Calculated properties

| compound | symmetry | system | functional | remark | result |
|---|---|---|---|---|---|
| BaY2O4 | Cmcm, no. 63 | - | r²SCAN | - | crystal density 5.691 g/cm^3; average nearest-neighbour interatomic distance 2.312 Å; a-axis lattice constant 3.429 Å; unit-cell parameter b 11.31 Å; c 11.41 Å; mean distance between the yttrium site and the 6 closest atoms 2.316 Å |
| MgZn2Ga2O6 | R3m, no. 160 | - | GGA-PBEsol | - | bulk elastic modulus 163 GPa |
| Ta2NbHfN4 | Pmm2, no. 25 | - | GGA-PBEsol | - | θD from elastic constants 600.7 K |
| CsLuSeTe | R3m, no. 160 | - | GGA-PBEsol | - | lowest optical-branch frequency at the BZ center (negative for an imaginary mode) 50.29 cm^-1; average lattice thermal conductivity at room temperature 1.752 W/m-K; κL perpendicular to c at room temperature 2.074 W/m-K; κL along the c axis at room temperature 1.107 W/m-K; average lattice thermal conductivity of the isotopically pure crystal at room temperature 1.762 W/m-K |
| Li2HgSnSeTe3 | Cm, no. 8 | uniaxially strained by +2.4% along [010] | GW (G₀W₀@r²SCAN) | - | calculated band gap 1.38 eV |
| SnCdSeTe | P63mc, no. 186 | - | rVV10 | - | c13 11.74 GPa; c33 37.88 GPa; c44 3.70 GPa; Poisson's ratio νH in the Hill approximation 0.342 |
| W8Pd | I4/mmm, no. 139 | - | optB88-vdW | doubtful: it includes the strain energy of another functional's geometry | ΔEf 0.17 eV/atom |
| Rb2KPdCl2F4 | I4/m, no. 87 | - | PET-MAD-S 1.6 (machine-learned potential) | doubtful: the cell and its end members may not have kept one structure | energy of mixing ΔE_mix (reference states: Rb2KPdF6 and Rb2KPdCl6, both in space group I4/m) 37.89 meV atom⁻¹ |
| Ag4TiTe4 | I-42m | - | GGA-PBEsol | - | crystal density 6.523 g/cm^3; average nearest-neighbour interatomic distance 2.699 Å; a-axis lattice constant 6.324 Å; c 12.60 Å; mean distance between the tellurium site and the 5 closest atoms 2.726 Å |
| Cs3RbPd2Te4 | C2, no. 5 | - | SCAN | doubtful: it includes the strain energy of another functional's geometry | energy of mixing ΔE_mix (reference states: Cs2PdTe2 and Rb2PdTe2, both in space group Immm) 3.413 meV atom⁻¹ |
| Ta4Nb5 | P-3m1 | - | HISS | - | calculated band gap 0.00 eV |
| MgCdZn3Se5 | R3m | - | r²SCAN+D3(BJ) | - | average electronic part of the relative permittivity 5.936; polarization-averaged long-wavelength refractive index 2.436 |
| MgAg5 | P-62m, no. 189 | - | SevenNet-l3i5 (machine-learned potential) | - | atomic volume 18.1 Å³ per atom |
| TaP | I41md | -0.8% uniaxial strain along [110] | SG4 | - | energy relative to the unstrained structure 1.398 meV atom⁻¹; uniaxial normal stress (compression negative) -3.487 GPa |
| Cu5In | C2/m | +1.5% biaxial strain in the (001) plane | HSE | - | calculated band gap 0.00 eV |
| wurtz-stannite MgCu2SiS4 | - | - | GGA-PBEsol | without LO-TO splitting | ω_max(Γ) 511 cm^-1 |
| perovskite SrFeO3 | - | +3% isotropic strain within the (110) plane | GGA-PBEsol | - | atomic volume 11.3 Å³ per atom |
| ordered Si0.5Ge0.125Sn0.375 | Cmm2, no. 35 | under biaxial strain of +4.5% in the (001) plane, other dimensions fixed | v2-sregTM | - | density of electronic states g(E) within roughly 0.2 eV on either side of the Fermi level 0.035 states/eV per atom |
| Ca2NBr | R-3m, no. 166 | - | r²SCAN | - | ΔEf -1.70 eV/atom |
| ordered Sn0.0625Ge0.75Si0.1875 | P3m1, no. 156 | +3% isotropic strain within the (0001) plane | r²SCAN | without LO-TO splitting | ω_max(Γ) 388 cm^-1 |
| BaSr2S3 | P-3m1 | - | HSE | - | calculated minimum direct band gap 3.644 eV |
| NaInTe2 | R-3m | - | PET-OMat-S (machine-learned potential) | - | c44 14.92 GPa; Poisson's ratio νH in the Hill approximation 0.274; polycrystalline longitudinal sound velocity 3.036 km s⁻¹; aggregate shear-wave velocity VS 1.693 km s⁻¹; θD from elastic constants 178.2 K |
| ordered W0.25Mo0.75Se2 | P-6m2, no. 187 | uniaxially strained by +1.5% along [11-20] | HSE06+D3(BJ) | - | calculated band gap 1.10 eV |
| HfZr3W4N4 | I4mm, no. 107 | - | GGA-PBEsol | - | lowest optical-branch frequency at the BZ center (negative for an imaginary mode) 117.6 cm^-1 |